GGA-PBEsol gives the band of the bend of OH bonded to Si (2 modes per cell) at the reacting site before the step O-HfI3* + H2S → O-HfI2(SH)* + HI (earlier: HfI4 binds at O-H and loses I as HI) on α-cristobalite SiO2(101) with 4.9 single silanols per nm² (1.6 nm² cell) (remark: such values missed their lab check in r2SCAN+rVV10) a harmonic wavenumber (intensity-weighted mean) of 878 cm-1.
HSE06 ΔSCF on r²SCAN geometries predicts that the Ca_{Hf}-Ta_{Hf} complex in monoclinic HfO2 in P21/c (charge -1, atom: Ca with 7 O at 2.20 to 2.40 Å, part of the defect) (remark: such values missed their lab check, which had only other elements) has a core-level Ca 2p binding-energy shift (relative to Ca on Hf's site at charge -2) of 0.34 eV.
HSE06 ΔSCF on r²SCAN geometries predicts that an O atom (of a hydroxyl; neighbours Ga at 1.95 Å (which has 4 O), Zn at 2.23 Å (5 O), In at 2.42 Å (5 O); H at 0.984 Å; 0.98 Å from the defect) at an O vacancy holding two H (charge +2; as one H on metal and a hydroxyl; the missing O was bonded to 1 In, 1 Ga and 1 Zn; nearest metals Ga at 2.0 Å, In at 2.2 Å, Zn at 2.2 Å, Ga at 3.2 Å and Ga at 3.8 Å) in amorphous indium gallium zinc oxide with an atomic ratio of In:Ga:Zn = 1:4:1 (remark: a learned potential made the glass; without the cell's charged background, about 0.2 eV higher per unit of positive charge) has a core-level O 1s binding-energy shift (relative to its element's mean in the defect-free film) of 1.48 eV.
r²SCAN+rVV10 predicts that a gain peak (mostly the C-O stretch of CO bonded to Ni) in the infrared difference spectrum (after less before, reacting groups only, field normal to the surface, 20 cm-1 line width) of the step Ni(CO)4 → Ni(CO)3* + CO* on clean Rh(111) (1.0 nm² per periodic cell) (remark: such values missed their lab check in r2SCAN+rVV10; the product may have lower forms) has a harmonic wavenumber of 2151 cm-1.
rev-vdW-DF2 gives Rh(cyclo[CCHCHCHCH]) adsorbed on Al/Rh-terminated RhAl(110) precovered with 3.0 Cl per nm² (slab cell with a surface area of 1.01 nm²) (remark: this method missed its lab check on clean surfaces; it binds differently on the clean surface) a change in adsorption energy from the clean surface (positive if weaker) of -0.24 eV.
HSE06 on r²SCAN geometries predicts that an O atom (bonded to 4 In; 3.16 Å from the defect) at interstitial H (charge -1; as H on metal; nearest metals In at 1.7 Å, In at 3.1 Å, In at 3.1 Å, In at 3.2 Å and In at 3.5 Å) in amorphous In2O3 (a-In2O3) (remark: such values missed their lab check; a learned potential made the glass; usually not the lowest form at this charge; includes a lasting rearrangement of the glass) has a quadrupole coupling C_Q of ¹⁷O of -2.37 MHz.
r²SCAN on r²SCAN+rVV10 geometries gives Br-substituted 2H-WSe2 (P63/mmc, 1% of Se replaced, N_Br = 3.2×10²⁰ cm⁻³) (layered bulk, neutral dopants in a periodic supercell, undoped r2SCAN+rVV10 lattice parameters, without SOC) (remark: the same calculation in HSE06 missed its lab check) an optical effective mass (undoped host with as many electrons in rigid bands) of 0.544 m_e and a unscreened plasma energy (undoped host with as many electrons in rigid bands) of 0.904 eV.
r²SCAN gives a Zn atom (bonded to 4 O; 3.91 Å from the defect) at interstitial H (charge -1; as H on metal; nearest metals In at 1.9 Å, In at 2.2 Å, Ga at 2.8 Å, Zn at 2.9 Å and In at 2.9 Å) in amorphous indium gallium zinc oxide with an atomic ratio of In:Ga:Zn = 3:1:1 (remark: such values missed their lab check; a learned potential made the glass; usually not the lowest form at this charge) a quadrupole coupling C_Q of ⁶⁷Zn of 29.3 MHz and a field-gradient asymmetry η of 0.86.
HSE gives the Y_{Al}-Zn_{Al} complex in sapphire (Al2O3) (charge +2, spin 3/2, about C1 symmetry, nucleus: O with 3 Al at 1.90 to 1.96 Å, 2.81 Å from the atom with the most spin) (remark: the ground state is unsure) a net p spin on the atom (in its PAW sphere) of 0.580 electrons.
harmonic transition-state theory on RPBE//rev-vdW-DF2 gives dissociation of adsorbed SiH2I2 into SiHI2* and H* on the Co/Si-terminated (100) surface of CoSi at an EtCp precoverage of 1.9 nm⁻² (slab cell with a surface area of 1.56 nm²) (remark: it may split as it lands) a log10 of the forward rate constant in s⁻¹ (200 °C) of 11.7, a log10 of the forward rate constant in s⁻¹ (300 °C) of 12.0 and a log10 of the forward rate constant in s⁻¹ (400 °C) of 12.2.
HSE predicts that N replacing O, plus added H, near the interface of an amorphous Al2O3 layer on amorphous InGaZn4O7 (6.4 angstroms inside the InGaZn4O7 (amorphous) from interface 1) (remark: one site in one model; a nearby site is lower; a lower state of another sort isn't counted; includes a wider rearrangement of the stack; an unsure charge correction; not checked against measurements) has a binding energy (positive if bound) relative to interstitial H 6.9 Å into the amorphous InGaZn4O7 (Fermi level at the VBM of amorphous InGaZn4O7) of -0.54 eV.
r²SCAN gives vacancy-compensated Mg-doped HfO2 in the antipolar Pbca structure, 6.25% Mg on cation sites, 3.12% V_O on O sites (polar-phase (111) in-plane lattice, ε∥ = 0%, this phase in its lowest-energy epitaxial orientation, single quasirandom Hf30Mg2O62 supercell) (remark: not checked against measurements) a shortest edge of the pseudocubic cell of 5.025 Å, a middle edge of the pseudocubic cell of 5.086 Å and a longest edge of the pseudocubic cell of 5.212 Å.
r²SCAN gives K_{Be} in wurtzite BeO in P63mc a unpaired electrons (charge 0) of 1 and a unpaired electrons (charge -1) of 0.0.
rev-vdW-DF2 gives an ordered monolayer of the carboxylic acid C12H24O3 (R-COOH → RCOO* + ½ H2, R = 11-hydroxyundecyl) on clean Ni(111) (4.81 molecules/nm², 1 per cell) a number of gauche bonds in the tails of 0 per cell, a mean number of bonds to the surface of 2 per molecule and a mean bond length from the molecule's O to the surface's Ni of 1.94 Å.
ωB97X-D3(BJ) gives gaseous Mo(OSi(OSiH3)3)(CH3)Cl4 a dipole moment of 3.14 D.
r²SCAN with half a core hole predicts that an O atom (of a hydroxyl; neighbours Zn at 2.00 Å (which has 4 O), In at 2.18 Å (6 O), In at 2.26 Å (6 O); H at 1.011 Å; 1.01 Å from the defect) at interstitial H (charge +1; as a hydroxyl; nearest metals Zn at 2.3 Å, In at 2.6 Å, In at 2.7 Å, In at 2.8 Å and In at 2.8 Å) in amorphous In-Zn-O with In:Zn = 2:1 (1 eV broadening, energies calibrated against the measured ZnO peak) (remark: such values missed their lab check; a learned potential made the glass) has an onset of the O K-edge absorption (where the cross-section reaches 0.25 Mb) of 533.56 eV, a centroid of the O K-edge absorption (over 528 to 548 eV) of 540.23 eV, a peak energy of the O K-edge absorption (1st of 2 peaks) of 537.5 eV and a peak energy of the O K-edge absorption (2nd of 2 peaks) of 541.7 eV.